Crystal  Space group  System  Method  Frequency at which the normalised accumulated lattice thermal conductivity for 100 nm crystallites reaches 50% [cm^-1]  Frequency at which the normalised accumulated lattice thermal conductivity for 100 nm crystallites reaches 90% [cm^-1]
RbY(SeO3)2  Pnma  at 300 K  r2SCAN  41  187
Ho<sub>2</sub>O<sub>2</sub>Se  P-3m1  at 300 K  r2SCAN  96  154
cubic spinel In<sub>2</sub>CdO<sub>4</sub>  -  at 600 K  r2SCAN  63  178
V<sub>2</sub>Mg<sub>2</sub>CuO<sub>8</sub>  P2<sub>1</sub>/c  at 300 K  r2SCAN  87  267
Ag2MnP2S6  C2/c  at 300 K  r²SCAN+rVV10  44  122
GeO  Pmn2<sub>1</sub>  at 600 K  r²SCAN+rVV10  77  226
FeCuBaF<sub>7</sub>  Cc  at 300 K  r²SCAN+U  44  159
GaPdTeO<sub>6</sub>  C2/c  at 600 K  r2SCAN  91  225
Mn<sub>4</sub>Nd<sub>8</sub>Ba<sub>5</sub>O<sub>21</sub>  I4/m  at 300 K  r²SCAN+U  75  342
Gd3InO6  Cmc21  at 300 K  r2SCAN  59  194
Ba<sub>3</sub>SeF<sub>3</sub>  R-3  at 300 K  r²SCAN+rVV10  41  85
K4BeP2  R-3m  at 300 K  r²SCAN+rVV10  52  119
inverse spinel Ga<sub>2</sub>CuO<sub>4</sub>  Imma  at 600 K  r2SCAN  95  265
Ni<sub>2</sub>ZnAgF<sub>8</sub>  C2/m  at 300 K  r²SCAN+U  83  213
Ho<sub>3</sub>NdS<sub>6</sub>  P2<sub>1</sub>/m  at 600 K  r2SCAN  54  111
IrRhBaO<sub>6</sub>  P312  at 300 K  r2SCAN  67  252